Calculated properties

formula  space group  theory  remark  result  measured
Ge2TeSe  Pm, monoclinic  PBE  -  density 5.572 g/cm^3; average nearest-neighbour interatomic distance 2.698 angstrom; average distance between Te and its 3 nearest neighbours 2.869 angstrom; average distance between Se and its 3 nearest neighbours 2.658 angstrom  -
GaNaSiGeO6  C2, monoclinic  PBEsol  -  density 4.355 g/cm^3; average nearest-neighbour interatomic distance 1.770 angstrom; cell length a 9.790 angstrom; lattice parameter b 8.776 angstrom; c-axis length 5.391 angstrom; β (conventional cell) 107.6 degrees  -
TiHfGe2O8  Immm, orthorhombic  PBE  -  density 6.402 g/cm^3; average nearest-neighbour interatomic distance 1.948 angstrom; cell length a 5.986 angstrom; lattice parameter b 6.527 angstrom; c-axis length 6.633 angstrom; average distance between Ti and its 6 nearest neighbours 1.983 angstrom  -
Ta2YLaO8  P2, monoclinic  LDA  -  density 7.943 g/cm^3; average nearest-neighbour interatomic distance 1.981 angstrom; cell length a 5.163 angstrom; lattice parameter b 5.484 angstrom; c-axis length 5.338 angstrom; β (conventional cell) 96.98 degrees  -
CsH2AsO4  P21/m, monoclinic  r²SCAN  -  density 3.654 g/cm^3; average nearest-neighbour interatomic distance 1.493 angstrom; cell length a 5.113 angstrom; lattice parameter b 6.429 angstrom; c-axis length 7.908 angstrom; β (conventional cell) 106.8 degrees  CsH2AsO4 (I-42d): density = 3.53 g/cm³ (single crystal)
Sn3PtSe7S  Cm  PBEsol  -  density 6.201 g/cm^3; average nearest-neighbour interatomic distance 2.555 angstrom; cell length a 12.92 angstrom; lattice parameter b 7.544 angstrom; c-axis length 7.536 angstrom; β (conventional cell) 124.1 degrees  -
FeMnLi2As2O8  Pmc21, orthorhombic  PBE  not the ground state  density 4.068 g/cm^3; cell length a 6.164 angstrom; lattice parameter b 4.951 angstrom; c-axis length 10.77 angstrom; average distance between Mn and its 6 nearest neighbours 2.214 angstrom; average distance between Fe and its 6 nearest neighbours 2.179 angstrom  -
Al2SbAs  P-4m2  PBE  -  density 3.887 g/cm^3; average nearest-neighbour interatomic distance 2.560 angstrom; average distance between Sb and its 4 nearest neighbours 2.658 angstrom; average distance between As and its 4 nearest neighbours 2.527 angstrom  -
Cu2RbKCl3Br3  Cm, monoclinic  PBEsol  -  density 3.869 g/cm^3; average nearest-neighbour interatomic distance 2.539 angstrom; cell length a 12.06 angstrom; lattice parameter b 6.834 angstrom; c-axis length 6.232 angstrom; β (conventional cell) 92.86 degrees  -
PbSnBa2S4  P21, monoclinic  r²SCAN  -  density 5.009 g/cm^3; average nearest-neighbour interatomic distance 2.747 angstrom; cell length a 6.192 angstrom; lattice parameter b 12.43 angstrom; c-axis length 6.302 angstrom; β (conventional cell) 95.11 degrees  -
In12P6BiSb4As  Cm, monoclinic  PBEsol  -  density 5.472 g/cm^3; average nearest-neighbour interatomic distance 2.613 angstrom; cell length a 14.55 angstrom; lattice parameter b 13.09 angstrom; c-axis length 7.555 angstrom; β (conventional cell) 99.99 degrees  -
PtPdGe2  Pmn21, orthorhombic  PBEsol  -  density 11.59 g/cm^3; average nearest-neighbour interatomic distance 2.484 angstrom; cell length a 3.649 angstrom; lattice parameter b 5.717 angstrom; c-axis length 6.137 angstrom; average distance between Pt and its 10 nearest neighbours 2.726 angstrom  -
Ti2GeO6  C2, monoclinic  PBEsol  -  density 2.920 g/cm^3; average nearest-neighbour interatomic distance 1.781 angstrom; lattice parameter b 5.618 angstrom; β (conventional cell) 93.78 degrees; average distance between Ti and its 4 nearest neighbours 1.812 angstrom  -
TiTaZr2Si8  Cm, monoclinic  PBE  -  density 5.591 g/cm^3; average nearest-neighbour interatomic distance 2.546 angstrom; cell length a 7.249 angstrom; lattice parameter b 7.301 angstrom; c-axis length 7.365 angstrom; β (conventional cell) 104.2 degrees  -
K2BrCl  P4/mmm, tetragonal  PBEsol  -  density 2.859 g/cm^3; average nearest-neighbour interatomic distance 3.317 angstrom; average distance between Cl and its 8 nearest neighbours 3.317 angstrom; average distance between Br and its 8 nearest neighbours 3.317 angstrom  -
V3Zr  Fm-3m, cubic  PBE  -  density 6.489 g/cm^3; average nearest-neighbour interatomic distance 2.727 angstrom; cell length a 6.298 angstrom; average distance between V and its 8 nearest neighbours 2.727 angstrom; average distance between Zr and its 8 nearest neighbours 2.727 angstrom  -
BiAsFeAlO6  R3, rhombohedral  PBE  -  density 6.012 g/cm^3; average nearest-neighbour interatomic distance 1.897 angstrom; cell length a 5.560 angstrom; c-axis length 14.32 angstrom; average distance between Bi and its 6 nearest neighbours 2.488 angstrom; average distance between As and its 6 nearest neighbours 2.369 angstrom  -
SnGe2Si9  Cm  PBEsol  -  density 3.331 g/cm^3; average nearest-neighbour interatomic distance 2.375 angstrom; cell length a 6.807 angstrom; lattice parameter b 11.79 angstrom; c-axis length 6.806 angstrom; β (conventional cell) 109.4 degrees  -
Na4Br3Cl  Pm-3m, cubic  PBEsol  -  density 3.026 g/cm^3; average nearest-neighbour interatomic distance 2.931 angstrom; cell length a 5.862 angstrom; average distance between Cl and its 6 nearest neighbours 2.931 angstrom; average distance between Br and its 6 nearest neighbours 2.931 angstrom  -
Pt4Te5S3  P3m1  r²SCAN+D3(BJ)  -  density 9.418 g/cm^3; average nearest-neighbour interatomic distance 2.552 angstrom; cell length a 7.735 angstrom; c-axis length 5.153 angstrom; average distance between S and its 3 nearest neighbours 2.492 angstrom; average distance between Te and its 3 nearest neighbours 2.653 angstrom  -
Lu2O3  R-3c, rhombohedral  r²SCAN  -  density 9.721 g/cm^3; average nearest-neighbour interatomic distance 2.181 angstrom; cell length a 5.631 angstrom; c-axis length 14.85 angstrom; average distance between O and its 4 nearest neighbours 2.241 angstrom  Lu2O3 (bcc, Ia-3): density = 9.42 g/cm³
Pb2Si2GeC3  Fmm2, orthorhombic  PBEsol  -  density 7.261 g/cm^3; average nearest-neighbour interatomic distance 2.060 angstrom; cell length a 6.525 angstrom; lattice parameter b 7.383 angstrom; c-axis length 11.00 angstrom; average distance between Ge and its 4 nearest neighbours 2.523 angstrom  -
Cd4SeS3  Pm-3m  PBE  -  density 6.020 g/cm^3; average nearest-neighbour interatomic distance 2.783 angstrom; cell length a 5.565 angstrom; average distance between S and its 6 nearest neighbours 2.783 angstrom; average distance between Se and its 6 nearest neighbours 2.783 angstrom  -
Ga4P3N  Cm  r²SCAN  -  density 4.457 g/cm^3; average nearest-neighbour interatomic distance 2.093 angstrom; cell length a 12.36 angstrom; lattice parameter b 3.700 angstrom; c-axis length 6.388 angstrom; β (conventional cell) 100.2 degrees  -
CoTi3  Pm-3m, cubic  PBEsol  -  density 5.808 g/cm^3; average nearest-neighbour interatomic distance 2.736 angstrom; cell length a 3.869 angstrom; average distance between Ti and its 12 nearest neighbours 2.736 angstrom; average distance between Co and its 12 nearest neighbours 2.736 angstrom  -
Li2Zn2AsP  P-4m2  PBE  -  density 4.135 g/cm^3; average nearest-neighbour interatomic distance 2.521 angstrom; average distance between P and its 8 nearest neighbours 2.516 angstrom; average distance between As and its 8 nearest neighbours 2.560 angstrom  -
Al4B4As5PSb2  P1  PBEsol  -  density 4.446 g/cm^3; average nearest-neighbour interatomic distance 2.188 angstrom; cell length a 6.493 angstrom; lattice parameter b 7.247 angstrom; c-axis length 7.626 angstrom; avg. NN distance (As) 2.111 angstrom  -
Rb2N2O3Se2S  Pm, monoclinic  PBEsol  -  density 3.051 g/cm^3; average nearest-neighbour interatomic distance 1.771 angstrom; cell length a 5.665 angstrom; lattice parameter b 6.259 angstrom; c-axis length 6.745 angstrom; β (conventional cell) 96.06 degrees  -
Si2GeC  P-4m2, tetragonal  PBEsol  -  density 3.907 g/cm^3; average nearest-neighbour interatomic distance 2.059 angstrom; average distance between Ge and its 4 nearest neighbours 2.333 angstrom; average distance between C and its 4 nearest neighbours 1.967 angstrom  -
In2GeMoS8  I-4m2, tetragonal  PBEsol  -  density 2.427 g/cm^3; average nearest-neighbour interatomic distance 2.265 angstrom; cell length a 11.99 angstrom; c-axis length 6.237 angstrom; average distance between In and its 8 nearest neighbours 3.086 angstrom  -
Nb4C3N  Pm-3m  PBEsol  -  density 8.043 g/cm^3; average nearest-neighbour interatomic distance 2.216 angstrom; cell length a 4.432 angstrom; average distance between C and its 6 nearest neighbours 2.216 angstrom; average distance between N and its 6 nearest neighbours 2.216 angstrom  -
MnTiSrBaO6  Pmmm, orthorhombic  PBEsol  -  density 5.990 g/cm^3; average nearest-neighbour interatomic distance 2.087 angstrom; cell length a 3.907 angstrom; lattice parameter b 5.476 angstrom; c-axis length 5.491 angstrom; average distance between Sr and its 12 nearest neighbours 2.732 angstrom  -